Calculated properties

compound, space group, functional, result
Zr3Sn2Se8, C2/m, r²SCAN+rVV10, elastic constant (C11) 67.4 GPa; elastic constant (C12) 15.6 GPa; elastic constant (C13) 29.2 GPa; elastic constant (C22) 72.5 GPa; elastic constant (C23) 32.3 GPa; elastic constant (C33) 78.4 GPa
Co3RuAl4, P4/mmm, r2SCAN, reflectance (450 nm) 41 %; reflectance (550 nm) 50 %; reflectance (633 nm) 52 %; reflectance (650 nm) 51 %
Ag3 Ge1 Sc2 Se6, C2/m, r2SCAN, "electrons per atom (filled shells, Se 4p) 4.7; band centre from the Fermi level (filled shells, Se 4p) -2.91 eV"
LaRhIrO6, P-31c, r2SCAN, bulk modulus 149 GPa
Co6 Fe1 Ni2 Y3, R-3m, r2SCAN, site moments (Fe) 2.79 μB; site moments (Co) 1.72 μB; site moments (Ni) 0.51 μB
InSn2Bi, P4/mmm, r²SCAN+rVV10, field gradient Vzz (Bi) 10.6 ×10²¹ V/m²; field gradient's asymmetry (Bi) 0.00; quadrupole coupling size (Bi) 109 MHz; highest NQR line (Bi) 18.1 MHz
Sr2Mg3, Fdd2, r2SCAN, reflectance (450 nm) 61 %; reflectance (550 nm) 73 %; reflectance (633 nm) 78 %; reflectance (650 nm) 79 %
Sr2BiMgO6, P21/c, r2SCAN, magnetisation 0.086 T; spin polarisation at Fermi level -100 %
Gd4Cu2O, I4/mmm, r2SCAN, bulk modulus 73 GPa
Co1 Hf2 Ni1, P4/mmm, r2SCAN, reflectance (450 nm) 41 %; reflectance (550 nm) 46 %; reflectance (633 nm) 48 %; reflectance (650 nm) 48 %
Co3 Pt1 Sc2, R-3m, r2SCAN, permittivity at 633 nm (ε1) -6.6; permittivity at 633 nm (ε2) 27
Pu2TiF8, C2/m, r²SCAN+U, nearest neighbours (Ti–F) 1.96 Å; nearest neighbours (Pu–F) 2.29 Å